Simulation summary

interstitial H in the subsurface region of the Si-terminated MnP-type RhSi(011) surface, b < a < c, H adlayer at 10.1 nm⁻² (8/cell), most weakly held adatom, most stable subsurface site (≤ 2.15 Å), coadsorbed atoms left on the surface by rev-vdW-DF2 (remark: this method missed its lab check on pure metals) => energy with respect to surface-adsorbed H 0.90 eV